Simulation summary

cleavage of the Si–O bond in the Ga silicate model cluster SiF3-OGa(OH)2(H2O) by aqueous HF in the presence of H3O⁺, 3 further explicit waters, etchant at 1 mol/L, its parts already together, associative path / ωB97M-V/SMD//B3LYP-D4 (remark: this method missed its lab check; includes the metal's uptake of water; the metal may hold too few waters; forms with a further bridge, which can be much lower, were left out) / Int3 adduct free energy vs. free reactants (25 °C) -74.5 kJ mol⁻¹ / free energy of the Si–O bond-breaking transition state TS4 relative to the isolated reactants at 25 °C -35.0 kJ mol⁻¹ / ΔG(separated reactants → product complex) at 25 °C -52.9 kJ mol⁻¹
Hf0.25Zr0.75O2 with the monoclinic P21/c structure, Sr acceptors on 6.25% of the cation sublattice, O-site vacancies (3.12%) providing charge compensation, stress-free, one quasi-random Zr23Hf7Sr2O62 cell / LDA (remark: not checked against measurements) / ⟨ε_∞⟩ 5.10
α-cristobalite SiO2(101) with 4.9 single silanols per nm², band of the O-H stretch of weakly hydrogen-bonded OH bonded to Si (the higher in wavenumber of 2 such; 2 modes per cell) at the reacting site before the step O-HfCl3* + O → O-HfOCl2* + Cl (earlier: HfCl4 binds at O-H and loses Cl as HCl), 1.6 nm² cell / r2SCAN+rVV10 (remark: not checked against measurements) / out-of-plane IR intensity per cell 80 km/mol
α-alumina in R-3c, rhombohedral, Ga dopant on an Al site adjacent to a Ga dopant on an Al site (Ga_Al–Ga_Al), charge +1, spin 1/2, about C1 symmetry / r2SCAN on HSE06 geometries / total aluminum spin population -0.02 electrons / total gallium spin population 0.00 electrons / total oxygen spin population 1.02 electrons
monoclinic hafnium oxide in P21/c, monoclinic, Sc dopant on a Hf site adjacent to a vacant O site (Sc_Hf–Va_O), in its lowest form at each charge / r²SCAN (remark: the supercell may bias an open shell's anisotropy; not checked against measurements) / algebraically smallest eigenvalue of P_ij, the elastic dipole tensor, in the 0 charge state (positive if the crystal expands) -3.9 eV / intermediate eigenvalue of the elastic dipole tensor in charge state 0 (positive for lattice expansion) -1.6 eV / largest principal value of the elastic dipole tensor in charge state 0 (positive for lattice expansion) -0.2 eV
amorphous 4:2:3 indium-gallium-zinc oxide, O atom (bonded to 3 In; to 3 In and 1 Zn without the defect; 2.54 Å from the defect) at an O vacancy with one H 2.2 Å away (charge -1; as H on metal; the missing O was bonded to 1 In, 1 Ga and 2 Zn; the metals nearest to the vacant site are Zn at 1.4 Å, Ga at 1.5 Å, Zn at 2.0 Å, In at 2.4 Å and Zn at 3.4 Å) / r²SCAN (remark: not checked against measurements; a learned potential made the glass; it may ionize in a larger cell; metals trap two of the electrons, and in HSE06 such forms are almost never as stable as charge +1; without the cell's charged background, about 0.2 eV higher per unit of positive charge; with the core hole its sign may differ) / ΔE_B(O 1s, initial state) with respect to the pristine-film O average -0.20 eV / O 1s binding energy shift without final-state effects, relative to the same atom in the absence of the defect -0.23 eV
H-covered (0001) surface of GaN, reaction SiH2Cl2(g) + H* → SiH2Cl* + HCl(g) (exchange with a surface group; the molecule's Cl atom bonds to the surface group's H atom, and the rest of the molecule stays on the surface) at a surface Ga atom, H on three top atoms in four, 1.05 nm² cell / RPBE//r2SCAN+rVV10 (remark: not checked against measurements) / reaction barrier starting from an intermediate, E_act 1.12 eV / ΔE_TS with reactants at infinite separation as reference 1.20 eV / reverse barrier height with respect to an intermediate 0.57 eV / E_a,overall incl. desorption (largest energy increase from any state to a later one) 1.20 eV
substrate-free Hf0.5Zr0.5O2 film with a thickness of 4 cation layers, cut parallel to the (011) plane of the polar Pca21 crystal, polar axis c, Hf and Zr in alternate planes, with 3 H2O taken up on each face and 1 × (H⁺ taken off on the positive face and H⁺ added on the negative face) per 37 Å² cell / LDA on r2SCAN+rVV10 geometries (remark: not checked against measurements; the bare film is only metastable) / reaction energy ΔE_rxn for H2O uptake (per cell, bare-film reference, negative if downhill) -11.514 eV
an extra K atom in amorphous Ta4N, relaxed from the largest voids, mean over sites / RPBE on r2SCAN geometries (remark: not checked against measurements; a learned potential made the glass) / solution energy with respect to elemental bulk K 4.84 eV
Ge(111), with one H on each top Ge atom, ordered monolayer of the alkyne C12H5F17 (Ge-H* + R-C≡CH → Ge-CH=CHR*, R = 1H,1H,2H,2H-perfluorodecyl), 3.61 molecules per nm², 2 per cell / rev-vdW-DF2 (remark: this kind of calculation missed its lab check; such changes were mostly too negative) / change in work function after coating, taken as the vacuum-level step with band bending neglected 0.78 eV
pristine (0001) facet of hexagonal-phase La2O3, N atom (bonded to 2 O and La of the surface) of reacted NF3 (split into NO (with O from the slab, on La and O) and 3 × F (on La)), coverage 0.83 per nm² / HSE06 ΔSCF on r2SCAN+rVV10 geometries (remark: its lab check passed, but had no case like this; other products may be lower; a little less sure, as it converged slowly) / N 1s binding energy (referenced to the vacuum level of the adsorbate-free surface, calibrated to one measured line) 407.96 eV
gas-phase adduct of W(NH2)2Cl4 with NH3 preceding protonolysis to W(NH2)3Cl3 and HCl, singlet / ωB97M-V//ωB97X-D3(BJ) (remark: not checked against measurements) / 298 K enthalpy referenced to the isolated reactants -64.6 kJ mol⁻¹
the aqueous cleavage of the Ge-Ge bond of Ge(OH)2-Ge on an edge of a ten-atom cage cut from germanium and capped with H, as on a (100) face (a cluster model of germanium) by water, 3 further explicit waters, in pure water, direct path with no adduct / LC-ωPBE-D3(BJ)/SMD//B3LYP-D4 (remark: this method missed its lab check; rough, as its top isn't a saddle; ωB97M-V's barriers for Ge and SiGe are far above those from measured etch rates) / free energy of activation ΔG_act (25 °C, max. rise from reactants or any prior minimum) 153.7 kJ mol⁻¹ / log10 of the reaction rate per bond in 1/s from the Eyring equation for pure water at 25 °C -14.1
near-interfacial V_O defect containing 2 added H atoms, a-La2O3 on a-HfO2, 0.5 Å into the amorphous HfO2 from interface 1 / r²SCAN (remark: one site in one model; a lower structure may be missing; the passivant doesn't stay bonded at the defect; includes a wider rearrangement of the stack; its depth differs with its charge; not checked against measurements) / total detachment energy of 2 H to free atoms, Fermi level at the valence band edge of amorphous La2O3 8.77 eV
h-BN in P63/mmc, Al on B's site next to N on B's site, at the measured lattice, charge +1, spin 1/2, about C1 symmetry, nucleus: N with 1 N at 1.34 Å, 1 B at 1.46 Å and 1 Al at 1.80 Å, 1.34 Å from the atom with the most spin / DD-PBE0 on HSE06 geometries / ¹⁴N Fermi contact hyperfine constant 4.12 MHz / nitrogen-14 anisotropic hyperfine parameter (A∥ − a)/2 8.20 MHz / ¹⁴N nuclear quadrupole coupling constant 5.43 MHz / site spin magnetisation (Voronoi-cell integration) 0.146 electrons
Si(100)-2×1 fully covered by F-Si-Si-F dimers, one impact of a neutral 25 eV Ne atom, incident along the normal, on a line that passes 1.31 Å from Si 2.5 Å below the top and 0.63 Å from Si 3.9 Å below the top, slab at 0 K, depths below the host's highest atom, negative above it / r2SCAN molecular dynamics (remark: one trajectory, not a mean) / total kinetic energy of the slab atoms after 0.8 fs 0.00 eV / total kinetic energy of the slab atoms after 5 fs 0.00 eV / total kinetic energy of the slab atoms after 9.3 fs 0.00 eV / total kinetic energy of the slab atoms after 13.5 fs 0.02 eV / total kinetic energy of the slab atoms after 17.7 fs 0.05 eV / total kinetic energy of the slab atoms after 22 fs 0.06 eV
bilayer of MoSiGeN4 (N-Si-N-Mo-N-Ge-N from the bottom) in AbBcBbA CaAbAaC stacking, sites lettered from the bottom, anions in capitals / rev-vdW-DF2 (remark: not checked against measurements) / E − E(AbBcBbA BcCaCcB) -5.54 meV per unit cell / perpendicular distance between facing atomic planes of neighbouring layers 2.919 Å / electrostatic potential difference (vacuum above minus vacuum below) -1201.3 mV / interlayer shear mode (SM) frequency for rigid layers 17.6 cm-1 / layer-breathing phonon frequency with the layers treated as rigid 29.3 cm-1
porous OSG (SiCOH) network of composition Si27C18O45H54 with three Si atoms for every two methyl groups, reaction Si-O + H2S → Si-SH + H-O of one molecule with one Si-O bond, at one 1.63 Å bond picked for a low product, with the attacked Si bonded to 3 O and 1 C, and the leaving O to 2 Si at an angle of 151° to the bond / r2SCAN+rVV10 (remark: the glass is a bond-switching model) / zero-point vibrational energy correction for the pre-reactive complex with respect to the separated molecule and glass 0.05 eV / ΔE_ZPE for the reaction (starting from the free gas and the empty glass) 0.12 eV
Ni2Al3 in P-3m1, trigonal, Mg diffusion via vacancies, on Al's site, paired with a vacancy of Al / r²SCAN (remark: in the lowest pair an atom of Ni has filled the Al vacancy and left its own site empty) / magnesium Bader net charge in the minimum-energy state 1.54 e / magnetic moment of Mg in the lowest-energy state 0 μ_B / relaxation volume in the lowest-energy state -3.0 Å^3 / closest Mg-Ni contact in the lowest-energy structure 2.54 Å / closest Mg-Al contact in the lowest-energy structure 2.89 Å
hydrolytic Si–O bond scission by water alone in aqueous SiF3-OSn(OH)3 (a molecular model of tin silicate), 3 further explicit waters, in pure water, associative path / ωB97M-V/SMD//B3LYP-D4 (remark: this method missed its lab check; includes the metal's uptake of water; the metal may hold too few waters; forms with a further bridge, which can be much lower, were left out) / Gibbs free energy of the reactant complex relative to the separated reactants at 25 °C -49.9 kJ mol⁻¹ / Gibbs energy of activation Δ‡G for TS1 measured from the isolated reactants (formation of the Si-O bond, 25 °C) -23.7 kJ mol⁻¹ / ΔG for forming the first intermediate, an adduct, from the separate reactants at 25 °C -28.9 kJ mol⁻¹ / Gibbs free energy change from the separated reactants to the second intermediate, an adduct, at 25 °C -43.2 kJ mol⁻¹ / ΔG(separated reactants → TS3) at 25 °C with 2 H transfers in TS3 -9.8 kJ mol⁻¹ / Int3 adduct free energy vs. free reactants (25 °C) -34.4 kJ mol⁻¹
cubic Sc2O3 in Ia-3, interstitial K / r²SCAN (remark: this charge state isn't settled) / Q_Bader(K), q = -1 0.70 e
an O vacancy in amorphous Sn-Zn oxide (Sn:Zn = 1:2), mean over sites / HSE06 (remark: a learned potential made the glass; probably too shallow; leaves out levels buried in the valence band, so may be too shallow; some of its traps are shallow in r2SCAN, and may ionise in a larger cell) / occupied Kohn-Sham defect level with respect to the conduction band edge, charge 0 -1.34 eV
w-Al0.67Sc0.33N(0001) capacitor (Pt(111) electrodes, shorted, V = 0), 8 cation planes thick, ordered alloy with zigzag chains of the rarer cation, fcc Pt strained to fit the film, abrupt single-domain model, polarized from bottom to top, with one N moved from the film's outermost layer into the electrode at the top interface, one per 55 Å², neutral cell, planes counted from the interface that the polarization points away from / r2SCAN+rVV10 (remark: not checked against measurements) / electronic density of states D(E_F) in cation layer 1 0.019 per eV per cation / electronic density of states D(E_F) in cation layer 2 0.0037 per eV per cation / electronic density of states D(E_F) in cation layer 3 0.00040 per eV per cation / electronic density of states D(E_F) in cation layer 4 0.00010 per eV per cation / electronic density of states D(E_F) in cation layer 5 0.00021 per eV per cation / electronic density of states D(E_F) in cation layer 6 0.00079 per eV per cation
In_Al in NiAl(100) (Al termination, depth 2.9 Å) / RPBE on rescaled rev-vdW-DF2 geometries (remark: the same calculation in rev-vdW-DF2 missed its lab check on pure metals) / energy of the impurity at this site relative to the same kind of site 5.7 Å deep (negative means more stable here) -0.19 eV